formula & space group & case & functional & mean outward relaxation of the nearest neighbours around the defect [angstrom] & displacement d_max of the most displaced host atom [angstrom] \\
\hline
rhombohedral tetraboron carbide & R-3m & neutral C vacancy defect (2-fold site), 60-atom cell & DFT-r2SCAN & 0.276 & 0.276 \\
Suzuki-type Li6MgCl8 & Fm-3m & neutral Cl vacancy defect (5-fold site), 30-atom cell & DFT-PBEsol & -0.015 & 0.149 \\
Hf2Zr3TiN6 & P3m1 & neutral Ti vacancy, 48-atom cell & DFT-PBEsol & 0.097 & 0.102 \\
SnSi2 & P3m1 & neutral Sn-on-Si antisite (next to 1 Si and 3 Sn), 24-atom cell & DFT-PBE & 0.158 & 0.209 \\
γ-tritin tetranitride & - & neutral Sn vacancy defect (4-fold site), 28-atom cell & DFT-r2SCAN & 0.144 & 0.144 \\
WMoS2Se2 & P-6m2 & neutral W-on-Se antisite, 24-atom cell & rev-vdW-DF2 & -0.053 & 0.071 \\
Cu2InAlO4 & R-3m & neutral In vacancy defect, 32-atom cell & DFT-PBEsol & 0.087 & 0.203 \\
YScB2O6 & R-3 & neutral B vacancy defect, 40-atom cell & DFT-PBE & 0.031 & 0.533 \\
NbWSSe3 & P3m1 & neutral Nb vacancy defect, 24-atom cell & r2SCAN+D3(BJ) & 0.055 & 0.173 \\
SnSiO4 & Cmmm & neutral O vacancy (next to 1 Si and 2 Sn), under +1.5% of biaxial strain in the (001) plane ({001} on the underlying tetragonal axes), 24-atom cell & DFT-PBEsol & -0.096 & 0.219 \\
ordered GeS0.5Te0.5 & Cm & neutral S-on-Ge antisite (next to 2 S and 1 Te), 36-atom cell & DFT-PBE & 0.333 & 0.569 \\
Hf2TiS6 & C2/m & neutral Ti-on-Hf antisite, 27-atom cell & r2SCAN+D3(BJ) & -0.077 & 0.080 \\